Computed values

Within DFT-PBEsol, w-GaN with 4.17% As on the anion sublattice (variable-cell relaxation to zero stress, Ga48N46As2 supercell, single-domain state) (remark: not checked against measurements) is found to have an e33 of 0.76 C/m2, an e31 of -0.38 C/m2, an e15 of -0.26 C/m2 and an effective thin-film piezoelectric coefficient e31,f of -0.56 C/m2.
wurtzite-structure GaN containing 8.33 at.% lithium and 16.7 at.% zirconium relative to total cations (zero stress, one Ga36Zr8Li4N48 special quasirandom structure (SQS), single-domain) was studied in r²SCAN+rVV10 (remark: not checked against measurements), where its e33 equals 1.77 C/m2, its e31 equals -0.43 C/m2, its e15 equals -0.31 C/m2 and its effective thin-film piezoelectric coefficient e31,f equals -1.18 C/m2.